rhombohedral CdHgZn3S5 (No. 160) by DFT (PBEsol) => formation energy -0.61 eV/atom
rhombohedral CsMgCl3 (No. 166) by DFT (PBEsol) => formation energy -2.04 eV/atom